Task: estimate the r²SCAN+rVV10 on rev-vdW-DF2 geometries result for an ordered monolayer of the phosphonic acid C2H7O3P (R-PO(OH)2 → RPO3H* + ½ H2, R = ethyl) on pristine (111) facet of Al (molecules packed at 4.84 per nm², 1 to a cell) (remark: not checked against measurements).
Answer: substrate work function before coating 4.20 eV

Q: What does r²SCAN+rVV10 on rev-vdW-DF2 geometries give for an ordered monolayer of the phosphonic acid C8H19O3P (R-PO(OH)2 → RPO3H* + ½ H2, R = octyl) on bare CoSi2(111), ending in a Si-Co-Si trilayer (molecules packed at 4.1 per nm², 2 to a cell) (remark: not checked against measurements)?
A: The substrate work function before coating is 5.34 eV.

Q: What does optB88-vdW on rev-vdW-DF2 geometries give for an ordered monolayer of the thiol C11H24OS (R-SH → RS* + ½ H2, R = 11-hydroxyundecyl) on bare Ni(111) (5.5 molecules per nm², 2 per cell) (remark: not checked against measurements; noisy by about 0.05 eV)?
A: The substrate work function before coating is 5.39 eV.

Task: estimate the BEEF-vdW on rev-vdW-DF2 geometries result for an ordered monolayer of the phosphonic acid C18H39O3P (R-PO(OH)2 → RPO3H* + ½ H2, R = octadecyl) on pristine (111) facet of Ir (molecules packed at 4.49 per nm², 2 to a cell) (remark: not checked against measurements).
Answer: substrate work function before coating 5.72 eV

Q: What does optB88-vdW on rev-vdW-DF2 geometries give for an ordered monolayer of the alcohol C10H5F17O (R-OH → RO* + ½ H2, R = 1H,1H,2H,2H-perfluorodecyl) on bare Co(0001) (2.72 molecules per nm², 1 per cell) (remark: not checked against measurements; noisy by about 0.05 eV)?
A: The substrate work function before coating is 5.23 eV.

Task: estimate the optB88-vdW on rev-vdW-DF2 geometries result for an ordered monolayer of the alcohol C8H18O (R-OH → RO* + ½ H2, R = octyl) on bare RuAl(110) (3.19 molecules per nm², 2 per cell) (remark: not checked against measurements; r2SCAN+rVV10's magnetism here may be an artefact; noisy by about 0.05 eV).
Answer: substrate work function before coating 4.92 eV

Q: What does rev-vdW-DF2 give for an ordered monolayer of the phosphonic acid C6H7O3P (R-PO(OH)2 → RPO3* + H2, R = phenyl) on unmodified NiAl (110) surface (molecules packed at 3.46 per nm², 2 to a cell) (remark: not checked against measurements)?
A: The substrate work function before coating is 4.91 eV.

Task: estimate the rev-vdW-DF2 result for an ordered monolayer of the carboxylic acid C19H38O2 (R-COOH → RCOO* + ½ H2, R = octadecyl) on clean Ta-terminated θ-TaN(0001) (molecules packed at 4.48 per nm², 1 to a cell) (remark: not checked against measurements).
Answer: substrate work function before coating 5.30 eV

Task: estimate the rev-vdW-DF2 result for an ordered monolayer of the carboxylic acid C19H38O2 (R-COOH → RCOO* + H*, R = octadecyl, H* on a surface anion) on unmodified RuO2 (110) surface (molecules packed at 5.1 per nm², 2 to a cell) (remark: not checked against measurements; r2SCAN+rVV10's magnetism here may be an artefact).
Answer: substrate work function before coating 5.68 eV

Task: estimate the optB88-vdW on rev-vdW-DF2 geometries result for an ordered monolayer of the amine C6H7N (R-NH2 → RNH2*, R = phenyl) on pristine (111) facet of Au (molecules packed at 3.92 per nm², 2 to a cell) (remark: not checked against measurements; noisy by about 0.05 eV; without the herringbone reconstruction).
Answer: substrate work function before coating 5.50 eV

Task: estimate the optB88-vdW on rev-vdW-DF2 geometries result for an ordered monolayer of the amine C18H39N (R-NH2 → RNH2*, R = octadecyl) on pristine (111) facet of Pt (molecules packed at 4.28 per nm², 2 to a cell) (remark: not checked against measurements; noisy by about 0.05 eV).
Answer: substrate work function before coating 5.98 eV

Q: What does BEEF-vdW on rev-vdW-DF2 geometries give for an ordered monolayer of the amine C4H11N (R-NH2 → RNH2*, R = butyl) on pristine (0001) facet of Ti (molecules packed at 4.49 per nm², 1 to a cell) (remark: not checked against measurements; r2SCAN+rVV10's magnetism here may be an artefact)?
A: The substrate work function before coating is 4.53 eV.

Task: estimate the BEEF-vdW on rev-vdW-DF2 geometries result for an ordered monolayer of the amine C8H19N (R-NH2 → RNH2*, R = octyl) on bare Ag(111) (5.56 molecules per nm², 2 per cell) (remark: not checked against measurements).
Answer: substrate work function before coating 4.65 eV

Task: estimate the optB88-vdW on rev-vdW-DF2 geometries result for an ordered monolayer of the amine C8H19N (R-NH2 → RNH2*, R = octyl) on pristine (110) facet of Nb (molecules packed at 5.21 per nm², 2 to a cell) (remark: not checked against measurements; noisy by about 0.05 eV).
Answer: substrate work function before coating 4.70 eV

Task: estimate the optB88-vdW on rev-vdW-DF2 geometries result for an ordered monolayer of the carboxylic acid C12H22O2 (R-COOH → RCOO* + ½ H2, R = undec-10-enyl) on bare TiN(100) (3.74 molecules per nm², 1 per cell) (remark: not checked against measurements; noisy by about 0.05 eV).
Answer: substrate work function before coating 3.20 eV

Task: estimate the BEEF-vdW on rev-vdW-DF2 geometries result for an ordered monolayer of the thiol C12H26S (R-SH → RS* + ½ H2, R = dodecyl) on clean tetragonal W2N(001) with the β-Mo2N structure (molecules packed at 3.64 per nm², 2 to a cell) (remark: not checked against measurements).
Answer: substrate work function before coating 4.18 eV